SCAN predicts that ErGa2 [P6/mmm] (-1% biaxial strain in the (10-10) plane) has an electronic DOS in a window of about ±0.2 eV centered on the Fermi energy of 0.756 states/eV per atom, an average Fermi velocity of 3.670 10⁵ m/s, a spin polarisation of the electronic states near the Fermi level of -54.39 % and a largest local magnetic moment (spin contribution) of 2.993 μB. WC predicts that Pt2Ni3Ge2Si3 [P3m1] (at 12 GPa) has an electronic DOS in a window of about ±0.2 eV centered on the Fermi energy of 0.420 states/eV per atom. DFT (r2SCAN) gives NiPt [Pm-3m] an electronic DOS in a window of about ±0.2 eV centered on the Fermi energy of 1.477 states/eV per atom. DFT-PBE predicts that CrTi2N3 [P-3m1] has an electronic DOS in a window of about ±0.2 eV centered on the Fermi energy of 0.482 states/eV per atom, a spin polarisation of the electronic states near the Fermi level of 14.20 %, a largest local magnetic moment (spin contribution) of 2.279 μB, an isotropically averaged Drude plasma energy of 5.509 eV, a basal-plane Drude plasma energy ħω_p of 5.644 eV and an intraband plasma energy for polarisation parallel to the c axis of 5.230 eV. revTPSS gives CoPdSi2 [P2_1] (-4.5% biaxial strain in the (001) plane) an electronic DOS in a window of about ±0.2 eV centered on the Fermi energy of 0.386 states/eV per atom. PBE+D3(BJ) gives ordered Zr0.5Ti0.5Se2 [P2/m] (+1.5% biaxial strain in the (100) plane, other dimensions held) an electronic DOS in a window of about ±0.2 eV centered on the Fermi energy of 0.194 states/eV per atom, an E_strain of 3.850 meV per atom and a mean in-plane normal stress in the tension-positive convention of 1.917 GPa. MS2 predicts that SnPbSi [P3m1] has an electronic DOS in a window of about ±0.2 eV centered on the Fermi energy of 0.225 states/eV per atom. DFT-PBEsol gives a 2D sheet of ordered Hf0.5Zr0.5SeTe (remark: doubtful) an electronic DOS in a window of about ±0.2 eV centered on the Fermi energy of 0.189 states/eV per atom.